Simulation summary

According to HSE06 on r²SCAN geometries, an O atom (bonded to 1 In and 2 Ga; 2.71 Å from the defect) at interstitial H (charge -1; as H on metal; nearest metals Zn at 1.5 Å, Ga at 2.5 Å, Ga at 2.7 Å, In at 2.9 Å and Ga at 3.0 Å) in InGaZnO₄ quenched into the amorphous state at 3 K ps⁻¹ (remark: such values missed their lab check; a learned potential made the glass; usually not the lowest form at this charge; includes a lasting rearrangement of the glass) has a ¹⁷O QCC (C_Q) of 5.87 MHz. According to LAK on r²SCAN geometries, an O atom (bonded to 4 In; 3.30 Å from the defect) at interstitial H (charge +1; as a hydroxyl; nearest metals Zn at 2.3 Å, Zn at 2.5 Å, Zn at 2.5 Å, In at 2.6 Å and In at 2.7 Å) in amorphous In-Ga-Zn-O (In:Ga:Zn = 3:1:2) (remark: such values missed their lab check; a learned potential made the glass; the sign means little, as η is near 1) has a ¹⁷O QCC (C_Q) of -0.94 MHz. According to LAK on r²SCAN geometries, an O atom (bonded to 2 In and 1 Ga; to 2 In and 2 Ga without the defect; 2.57 Å from the defect) at an O vacancy holding one H (charge -1; as H on metal; the missing O was bonded to 3 In and 1 Ga; nearest metals In at 2.1 Å, Ga at 2.2 Å, In at 2.5 Å, In at 2.7 Å and In at 3.7 Å) in amorphous indium gallium oxide with an atomic In:Ga ratio of 3:1 (remark: such values missed their lab check; a learned potential made the glass; it may ionize in a larger cell; metals trap two of the electrons, and in HSE06 such forms are almost never as stable as charge +1) has a ¹⁷O QCC (C_Q) of 5.15 MHz. According to r2SCAN, an O atom (bonded to 3 In; 3.89 Å from the defect) at interstitial H (charge +1; as a hydroxyl; nearest metals In at 2.4 Å, In at 2.6 Å, Ga at 2.6 Å, Ga at 2.6 Å and Zn at 2.7 Å) in amorphous In-Ga-Zn-O (In:Ga:Zn = 3:2:1) (remark: such values missed their lab check; a learned potential made the glass) has a ¹⁷O QCC (C_Q) of 4.68 MHz and an EFG asymmetry parameter η of 0.27. At the HSE06 on r²SCAN geometries level, an O atom (bonded to 1 In and 2 Ga; 2.86 Å from the defect) at an O vacancy (charge 0; the missing O was bonded to 1 In and 3 Ga; nearest metals In at 1.5 Å, Ga at 1.6 Å, Ga at 2.7 Å, Ga at 2.7 Å and Ga at 3.1 Å) in amorphous indium gallium oxide with an atomic In:Ga ratio of 1:1 (remark: such values missed their lab check; a learned potential made the glass; includes a lasting rearrangement of the glass; the sign means little, as η is near 1) shows a ¹⁷O QCC (C_Q) of 5.27 MHz. According to r2SCAN, an O atom (bonded to 1 In and 2 Ga; to 1 In, 2 Ga and 1 Zn without the defect; 2.38 Å from the defect) at an O vacancy (charge +2; the missing O was bonded to 1 Ga and 3 Zn; nearest metals Zn at 2.1 Å, Zn at 2.4 Å, Ga at 2.5 Å, Ga at 2.9 Å and Zn at 3.2 Å) in amorphous In-Ga-Zn-O (In:Ga:Zn = 1:3:6) (remark: such values missed their lab check; a learned potential made the glass; the structure isn't a minimum in HSE06; includes a lasting rearrangement of the glass) has a ¹⁷O QCC (C_Q) of 4.70 MHz and an EFG asymmetry parameter η of 0.76. According to LAK on r²SCAN geometries, an O atom (bonded to 1 In, 1 Ga and 1 Zn; 2.63 Å from the defect) at an O vacancy holding one H (charge -1; as H on metal; the missing O was bonded to 1 In, 1 Ga and 2 Zn; nearest metals Zn at 1.4 Å, Ga at 1.6 Å, Zn at 2.3 Å, In at 2.4 Å and Ga at 3.4 Å) in amorphous In-Ga-Zn-O (In:Ga:Zn = 1:3:2) (remark: such values missed their lab check; a learned potential made the glass; it may ionize in a larger cell; metals trap two of the electrons, and in HSE06 such forms are almost never as stable as charge +1) has a ¹⁷O QCC (C_Q) of 5.28 MHz. At the HSE06 on r²SCAN geometries level, an O atom (bonded to 2 In and 1 Ga; 3.00 Å from the defect) at interstitial H (charge -1; as a hydroxyl; nearest metals Ga at 2.4 Å, In at 2.8 Å, In at 3.0 Å, In at 3.1 Å and In at 3.1 Å) in amorphous In-Ga-Zn-O (In:Ga:Zn = 10:1:1) (remark: such values missed their lab check; a learned potential made the glass; metals trap two of the electrons, and in HSE06 such forms are almost never as stable as charge +1; includes a lasting rearrangement of the glass) shows a ¹⁷O QCC (C_Q) of 3.76 MHz. At the HSE06 on r²SCAN geometries level, an O atom (bonded to 2 In and 1 Zn; 3.36 Å from the defect) at interstitial H (charge -1; as a hydroxyl; nearest metals Zn at 2.3 Å, Zn at 2.4 Å, Zn at 2.8 Å, Zn at 2.8 Å and In at 2.8 Å) in amorphous In-Ga-Zn-O (In:Ga:Zn = 5:1:6) (remark: such values missed their lab check; a learned potential made the glass; it may ionize in a larger cell; metals trap two of the electrons, and in HSE06 such forms are almost never as stable as charge +1; includes a lasting rearrangement of the glass) shows a ¹⁷O QCC (C_Q) of -5.46 MHz. At the r2SCAN level, an O atom (bonded to 1 In and 3 Zn; 3.45 Å from the defect) at interstitial H (charge -1; as H on metal; nearest metals Zn at 1.7 Å, Zn at 1.7 Å, Zn at 2.6 Å, In at 3.0 Å and Zn at 3.1 Å) in amorphous indium zinc oxide with an atomic In:Zn ratio of 1:3 (remark: such values missed their lab check; a learned potential made the glass; usually not the lowest form at this charge; includes a lasting rearrangement of the glass) shows a ¹⁷O QCC (C_Q) of -2.23 MHz and an EFG asymmetry parameter η of 0.78. At the r2SCAN level, an O atom (bonded to 4 Zn at 1.88 to 2.06 Å) in amorphous gallium zinc oxide with an atomic Ga:Zn ratio of 1:5 (defect-free quenched configuration #1) (remark: such values missed their lab check; a learned potential made the glass; the sign means little, as η is near 1) shows a ¹⁷O QCC (C_Q) of 2.31 MHz and an EFG asymmetry parameter η of 0.92. At the LAK on r²SCAN geometries level, an O atom (neighbours Zn at 1.93 Å (which has 2 O), Zn at 2.05 Å (4 O), In at 2.14 Å (5 O), In at 2.15 Å (5 O); 3.14 Å from the defect) at an O vacancy (charge 0; the missing O was bonded to 1 In and 3 Zn; nearest metals Zn at 1.5 Å, Zn at 1.7 Å, Zn at 1.8 Å, In at 2.3 Å and Zn at 3.3 Å) in amorphous In-Ga-Zn-O (In:Ga:Zn = 1:1:4) (remark: such values missed their lab check; a learned potential made the glass) shows a ¹⁷O QCC (C_Q) of -3.03 MHz and an EFG asymmetry parameter η of 0.56. At the r2SCAN level, an O atom (bonded to 1 In, 1 Ga and 2 Zn at 1.88 to 2.40 Å) in amorphous In-Ga-Zn-O (In:Ga:Zn = 2:1:1) (defect-free quenched configuration #3) (remark: such values missed their lab check; a learned potential made the glass) shows a ¹⁷O QCC (C_Q) of 3.85 MHz and an EFG asymmetry parameter η of 0.87. At the r2SCAN level, an O atom (bonded to 3 In and 1 Zn at 1.99 to 2.33 Å) in amorphous In-Ga-Zn oxide (In:Ga:Zn = 3:1:1) (defect-free, quenched sample 3) (remark: such values missed their lab check; a learned potential made the glass) shows a ¹⁷O QCC (C_Q) of -3.02 MHz and an EFG asymmetry parameter η of 0.89. At the LAK on r²SCAN geometries level, an O atom (bonded to 1 In, 1 Ga and 1 Zn at 1.79 to 2.12 Å) in amorphous In-Ga-Zn oxide (In:Ga:Zn = 2:1:2) (defect-free, quenched sample 4) (remark: such values missed their lab check; a learned potential made the glass) shows a ¹⁷O QCC (C_Q) of 3.95 MHz. According to LAK on r²SCAN geometries, an O atom (neighbours Ga at 1.79 Å (which has 4 O), Zn at 2.03 Å (4 O), In at 2.06 Å (5 O); 2.32 Å from the defect) at an O vacancy (charge +2; the missing O was bonded to 2 In, 1 Ga and 1 Zn; nearest metals Ga at 2.1 Å, In at 2.4 Å, In at 2.5 Å, Zn at 2.7 Å and In at 3.0 Å) in amorphous In-Ga-Zn-O (In:Ga:Zn = 4:2:3) (remark: such values missed their lab check; a learned potential made the glass) has a ¹⁷O QCC (C_Q) of 5.49 MHz and an EFG asymmetry parameter η of 0.68.